compound & case & method & remark & result \\
\hline
a-In-Ga-O (cation ratio In:Ga = 2:1) & O atom (bonded to 4 In; 3.07 Å from the defect) at an O vacancy holding one H (charge -1; as H on metal; the missing O was bonded to 2 In and 1 Ga; nearest metals In at 1.6 Å, Ga at 1.8 Å, In at 2.2 Å, In at 3.5 Å and In at 3.5 Å) & DFT (r2SCAN) & such values missed their lab check; a learned potential made the glass; it may ionize in a larger cell; metals trap two of the electrons, and in HSE06 such forms are almost never as stable as charge +1 & quadrupole coupling C_Q of ¹⁷O 2.85 MHz; field-gradient asymmetry η 0.37 \\
a-In-Zn-O (cation ratio In:Zn = 1:3) & O atom (bonded to 3 In and 1 Zn at 1.97 to 2.36 Å), defect-free, quenched sample 7 & r2SCAN with semicore states & such values missed their lab check; a learned potential made the glass & quadrupole coupling C_Q of ¹⁷O 4.08 MHz \\
a-In-Ga-O (cation ratio In:Ga = 3:1) & O atom (bonded to 4 In; 2.79 Å from the defect) at an O vacancy with one H 2.3 Å away (charge -1; as H on metal; the missing O was bonded to 3 In; the metals nearest to the vacant site are In at 1.3 Å, In at 2.0 Å, In at 2.5 Å, In at 3.7 Å and In at 3.8 Å) & HSE06 on r2SCAN geometries & such values missed their lab check; a learned potential made the glass; the structure isn't a minimum in HSE06; it may ionize in a larger cell; metals trap two of the electrons, and in HSE06 such forms are almost never as stable as charge +1 & quadrupole coupling C_Q of ¹⁷O -3.58 MHz \\
amorphous indium gallium zinc oxide with an atomic ratio of In:Ga:Zn = 1:3:2 & O atom (bonded to 1 In and 2 Ga; 3.86 Å from the defect) at interstitial H (charge -1; as H on metal; nearest metals Ga at 1.8 Å, In at 1.9 Å, Ga at 3.1 Å, Ga at 3.3 Å and Ga at 3.3 Å) & LAK on r2SCAN geometries & such values missed their lab check; a learned potential made the glass; usually not the lowest form at this charge; includes a lasting rearrangement of the glass & quadrupole coupling C_Q of ¹⁷O 4.74 MHz \\
a-In-Ga-O (cation ratio In:Ga = 1:1) & O atom (bonded to 2 In and 2 Ga; 3.58 Å from the defect) at an O vacancy (charge 0; the missing O was bonded to 3 In and 1 Ga; nearest metals Ga at 1.5 Å, In at 2.0 Å, In at 2.4 Å, In at 2.5 Å and Ga at 3.5 Å) & HSE06 on r2SCAN geometries & such values missed their lab check; a learned potential made the glass & quadrupole coupling C_Q of ¹⁷O -1.86 MHz \\
amorphous indium gallium zinc oxide with an atomic ratio of In:Ga:Zn = 2:3:1 & O atom (neighbours Ga at 1.89 Å (which has 4 O), Zn at 2.02 Å (4 O), Zn at 2.04 Å (4 O), In at 2.13 Å (5 O); 2.64 Å from the defect) at an O vacancy (charge +2; the missing O was bonded to 2 In and 2 Ga; nearest metals Ga at 2.2 Å, In at 2.4 Å, In at 2.5 Å, Ga at 3.0 Å and Ga at 3.3 Å) & HSE06 on r2SCAN geometries & such values missed their lab check; a learned potential made the glass & quadrupole coupling C_Q of ¹⁷O 3.64 MHz; field-gradient asymmetry η 0.59 \\
a-Ga-Zn-O (cation ratio Ga:Zn = 2:1) & O atom (bonded to 1 Ga and 2 Zn; 2.88 Å from the defect) at an O vacancy holding one H (charge +1; as H on metal; the missing O was bonded to 3 Ga; nearest metals Ga at 1.6 Å, Ga at 2.2 Å, Ga at 2.7 Å, Zn at 3.2 Å and Ga at 3.5 Å) & HSE06 on r2SCAN geometries & such values missed their lab check; a learned potential made the glass & quadrupole coupling C_Q of ¹⁷O 4.93 MHz \\
amorphous Ga2O3 (a-Ga2O3) & O atom (bonded to 3 Ga; 2.96 Å from the defect) at interstitial H (charge -1; as a hydroxyl; nearest metals Ga at 2.5 Å, Ga at 2.6 Å, Ga at 2.9 Å, Ga at 3.2 Å and Ga at 3.2 Å) & LAK on r2SCAN geometries & such values missed their lab check; a learned potential made the glass; it may ionize in a larger cell; metals trap two of the electrons & quadrupole coupling C_Q of ¹⁷O 5.22 MHz \\
a-In-Zn-O (cation ratio In:Zn = 5:1) & O atom (bonded to 4 In; 2.63 Å from the defect) at an O vacancy (charge +2; the missing O was bonded to 3 In and 1 Zn; nearest metals In at 2.2 Å, In at 2.3 Å, Zn at 2.7 Å, In at 2.7 Å and In at 3.4 Å) & HSE06 on r2SCAN geometries & such values missed their lab check; a learned potential made the glass & quadrupole coupling C_Q of ¹⁷O -2.01 MHz \\
amorphous indium gallium zinc oxide with an atomic ratio of In:Ga:Zn = 2:1:1 & O atom (bonded to 2 In and 1 Ga; 2.74 Å from the defect) at an O vacancy with one H 3.1 Å away (charge -1; as H on metal; the missing O was bonded to 1 Ga and 2 Zn; the metals nearest to the vacant site are Zn at 1.6 Å, Ga at 1.6 Å, Zn at 2.2 Å, Zn at 2.6 Å and In at 3.3 Å) & DFT (r2SCAN) & such values missed their lab check; a learned potential made the glass; the structure isn't a minimum in HSE06; it may ionize in a larger cell; metals trap two of the electrons, and in HSE06 such forms are almost never as stable as charge +1 & quadrupole coupling C_Q of ¹⁷O 6.17 MHz; field-gradient asymmetry η 0.36 \\
a-In-Ga-O (cation ratio In:Ga = 1:5) & O atom (bonded to 2 In and 1 Ga; 2.44 Å from the defect) at an O vacancy (charge +2; the missing O was bonded to 1 In and 2 Ga; nearest metals In at 1.9 Å, Ga at 2.0 Å, Ga at 2.6 Å, Ga at 2.7 Å and In at 3.3 Å) & HSE06 on r2SCAN geometries & such values missed their lab check; a learned potential made the glass; includes a lasting rearrangement of the glass & quadrupole coupling C_Q of ¹⁷O 4.55 MHz \\
a-In-Zn-O (cation ratio In:Zn = 2:1) & O atom (bonded to 3 In and 1 Zn; 2.76 Å from the defect) at an O vacancy (charge +2; the missing O was bonded to 2 In and 2 Zn; nearest metals Zn at 2.1 Å, In at 2.4 Å, Zn at 2.5 Å, In at 2.7 Å and In at 3.2 Å) & DFT (r2SCAN) & such values missed their lab check; a learned potential made the glass & quadrupole coupling C_Q of ¹⁷O -2.43 MHz; field-gradient asymmetry η 0.70 \\
amorphous indium gallium zinc oxide with an atomic ratio of In:Ga:Zn = 1:1:2 & O atom (bonded to 2 In and 1 Ga; 2.57 Å from the defect) at an O vacancy holding one H (charge -1; as H on metal; the missing O was bonded to 1 In, 1 Ga and 2 Zn; nearest metals In at 1.7 Å, Zn at 2.1 Å, Zn at 2.2 Å, Ga at 2.6 Å and Ga at 3.5 Å) & HSE06 on r2SCAN geometries & such values missed their lab check; a learned potential made the glass; metals trap two of the electrons, and in HSE06 such forms are almost never as stable as charge +1 & quadrupole coupling C_Q of ¹⁷O -5.40 MHz \\
amorphous Ga-Zn oxide (Ga:Zn = 5:1) & O atom (bonded to 2 Ga and 1 Zn; 3.71 Å from the defect) at interstitial H (charge -1; as H on metal; nearest metals Ga at 1.6 Å, Ga at 1.6 Å, Ga at 2.9 Å, Ga at 3.0 Å and Ga at 3.3 Å) & HSE06 on r2SCAN geometries & such values missed their lab check; a learned potential made the glass; usually not the lowest form at this charge & quadrupole coupling C_Q of ¹⁷O 6.22 MHz \\
amorphous In-Zn oxide (In:Zn = 1:5) & O atom (bonded to 1 In and 3 Zn; 3.47 Å from the defect) at interstitial H (charge +1; as a hydroxyl; nearest metals Zn at 2.4 Å, Zn at 2.4 Å, Zn at 2.5 Å, Zn at 2.6 Å and Zn at 2.7 Å) & HSE06 on r2SCAN geometries & such values missed their lab check; a learned potential made the glass; includes a lasting rearrangement of the glass & quadrupole coupling C_Q of ¹⁷O -3.20 MHz \\
a-In-Zn-O (cation ratio In:Zn = 1:1) & O atom (bonded to 1 In and 2 Zn; 3.44 Å from the defect) at an O vacancy (charge 0; the missing O was bonded to 1 In and 3 Zn; nearest metals In at 1.5 Å, Zn at 1.9 Å, Zn at 2.2 Å, Zn at 2.9 Å and Zn at 3.3 Å) & HSE06 on r2SCAN geometries & such values missed their lab check; a learned potential made the glass & quadrupole coupling C_Q of ¹⁷O 2.67 MHz \\
amorphous Ga-Zn oxide (Ga:Zn = 1:2) & O atom (bonded to 1 Ga and 2 Zn at 1.88 to 1.94 Å), defect-free, quenched sample 7 & r2SCAN with semicore states & such values missed their lab check; a learned potential made the glass; the sign means little, as η is near 1 & quadrupole coupling C_Q of ¹⁷O -3.18 MHz \\
amorphous indium gallium zinc oxide with an atomic ratio of In:Ga:Zn = 1:4:1 & O atom (bonded to 2 Ga and 1 Zn at 1.85 to 1.87 Å), defect-free, quenched sample 7 & LAK on r2SCAN geometries & such values missed their lab check; a learned potential made the glass & quadrupole coupling C_Q of ¹⁷O 3.88 MHz \\
amorphous indium gallium zinc oxide with an atomic ratio of In:Ga:Zn = 1:2:1 & O atom (bonded to 1 In, 1 Ga and 1 Zn; 3.40 Å from the defect) at an O vacancy (charge 0; the missing O was bonded to 1 In and 2 Ga; nearest metals Ga at 1.4 Å, Ga at 1.5 Å, In at 3.3 Å, In at 3.4 Å and Ga at 3.5 Å) & DFT (r2SCAN) & such values missed their lab check; a learned potential made the glass; includes a lasting rearrangement of the glass & quadrupole coupling C_Q of ¹⁷O 3.60 MHz; field-gradient asymmetry η 0.68 \\
amorphous indium gallium zinc oxide with an atomic ratio of In:Ga:Zn = 10:1:1 & O atom (bonded to 3 In and 1 Zn; 3.83 Å from the defect) at interstitial H (charge +1; as a hydroxyl; nearest metals In at 2.6 Å, Ga at 2.7 Å, In at 2.7 Å, In at 3.3 Å and In at 3.4 Å) & LAK on r2SCAN geometries & such values missed their lab check; a learned potential made the glass; includes a lasting rearrangement of the glass & quadrupole coupling C_Q of ¹⁷O 2.33 MHz \\
amorphous In2O3 (a-In2O3) & O atom (bonded to 3 In; 3.27 Å from the defect) at interstitial H (charge -1; as a hydroxyl; nearest metals In at 2.6 Å, In at 2.7 Å, In at 2.8 Å, In at 3.5 Å and In at 3.6 Å) & HSE06 on r2SCAN geometries & such values missed their lab check; a learned potential made the glass; the structure isn't a minimum in HSE06; it may ionize in a larger cell; metals trap two of the electrons, and in HSE06 such forms are almost never as stable as charge +1; includes a lasting rearrangement of the glass & quadrupole coupling C_Q of ¹⁷O 4.59 MHz \\
amorphous indium gallium zinc oxide with an atomic ratio of In:Ga:Zn = 2:1:3 & O atom (bonded to 1 In, 1 Ga and 2 Zn; 3.08 Å from the defect) at an O vacancy (charge +2; the missing O was bonded to 2 In and 1 Zn; nearest metals Zn at 2.3 Å, In at 2.3 Å, In at 2.8 Å, In at 3.1 Å and In at 3.2 Å) & HSE06 on r2SCAN geometries & such values missed their lab check; a learned potential made the glass & quadrupole coupling C_Q of ¹⁷O 2.55 MHz \\
amorphous Ga-Zn oxide (Ga:Zn = 1:1) & O atom (bonded to 1 Ga and 3 Zn; 3.31 Å from the defect) at an O vacancy with one H 2.8 Å away (charge -1; as H on metal; the missing O was bonded to 2 Ga and 1 Zn; the metals nearest to the vacant site are Ga at 1.5 Å, Zn at 1.9 Å, Ga at 2.1 Å, Zn at 3.3 Å and Ga at 3.4 Å) & HSE06 on r2SCAN geometries & such values missed their lab check; a learned potential made the glass; metals trap two of the electrons & quadrupole coupling C_Q of ¹⁷O -3.42 MHz \\
amorphous indium gallium zinc oxide with an atomic ratio of In:Ga:Zn = 3:1:1 & O atom (bonded to 2 In and 2 Zn at 1.94 to 2.40 Å), defect-free, quenched sample 8 & r2SCAN with semicore states & such values missed their lab check; a learned potential made the glass & quadrupole coupling C_Q of ¹⁷O 2.96 MHz \\